SiH2Cl2 adsorbed on a bare GaAs(110) slab, molecular adsorption, coverage 0.74 nm⁻² by ωB97M-V//r2SCAN+rVV10 (remark: the same calculation in r2SCAN+rVV10 missed its lab check; at best metastable, as a reacted form is lower in r2SCAN+rVV10) -> ΔE_ads (negative means binding) -0.60 eV
clean Cu(111) surface, reaction HBpin → B(pin)* + H* (HBpin = pinacolborane), slab cell with a surface area of 0.88 nm² by RPBE//r2SCAN+rVV10 (remark: not checked against measurements) -> reaction energy to the adsorbed products, relative to the separated reactants 0.74 eV
the aqueous cleavage of the Si-N bond of Si(NHSiH3)(NH2)2-NHSiH3 (a cluster model of silicon nitride) by H3PO4, 3 further explicit waters, etchant at 1 mol/L, associative path by B3LYP-D4/C-PCM (remark: this method missed its lab check; probably overstates the barrier, as another protonated group would leave first; ωB97M-V's Si-N barriers are far below those from measured etch rates) -> free energy difference at 25 °C between the two points that fix the ωB97M-V barrier (upper minus lower) 45.7 kJ mol⁻¹
silanol-terminated SiO2 (α-cristobalite, (101) face) with 4.9 single ≡Si–OH sites per nm², Hf atom (in CH4Cl2HfN; bonded to N and 2 Cl, and to 2 O of the surface) of the adsorbed product of the step O-HfCl3* + MeNH2 → O-HfCl2(NHMe)* + HCl (earlier: HfCl4 binds at O-H and loses Cl as HCl), surface coverage 0.61 nm⁻² by r2SCAN ΔSCF on r2SCAN+rVV10 geometries (remark: not checked against measurements; the product may have lower forms; less sure for a transition metal in a compound) -> ΔE_B(Hf 4f7/2) relative to Hf bound to 4 Cl in HfCl4(g) -1.42 eV, ΔBE_initial(Hf 4f7/2) vs. Hf bonded to 4 Cl in HfCl4(g) -0.84 eV, Hf 4f7/2 final-state shift (screening part only) vs. Hf bonded to 4 Cl in HfCl4(g) -0.58 eV
β-Si3N4 [P63/m], B on Si's site next to Ti on Si's site, charge -1, Cs symmetry, local vibrational mode: the 2nd highest of 3, in a phonon gap by HSE06 at r2SCAN's lattice (remark: its lab check passed, but had no case like this) -> harmonic wavenumber 814 cm^-1
a-InGaZnO4 (cooling rate 270 K/ps), O atom (bonded to 2 Ga and 1 Zn; 3.23 Å from the defect) at an O vacancy holding one H (charge +1; as H on metal; the missing O was bonded to 1 In and 3 Zn; nearest metals Zn at 1.9 Å, Zn at 1.9 Å, Zn at 2.3 Å, In at 2.4 Å and Ga at 3.6 Å) by LAK on r2SCAN geometries (remark: such values missed their lab check; a learned potential made the glass) -> oxygen-17 quadrupolar coupling C_Q 5.18 MHz
O vacancy in amorphous In–Ga–Zn–O with a cation ratio In:Ga:Zn of 10:1:1, 177-atom model no. 4 by HSE06 (relaxed in HSE06) (remark: a learned potential made the glass; not checked against measurements; the RPA puts such levels lower in energy) -> E_c − E(+2/0), lowest-energy site for each charge state -0.59 eV
SiHCl3 adsorbed on the Si-terminated CoSi2(111) surface pre-covered by 9.0 Cl nm⁻², lateral cell area: 1.12 nm² by rev-vdW-DF2 (remark: the surface itself rearranges; may include a further rebuilding of the surface) -> net QTAIM charge on the adsorbate 0.01 e, adsorption-induced work function change -0.25 eV, highest-frequency harmonic mode of the adsorbate 2234 cm^-1